* YIrAsO (P4/nmm): DFT-r2SCAN colour CIELAB (L*) 66, colour CIELAB (a*) -5, colour CIELAB (b*) -4, colour CIELAB (C*) 7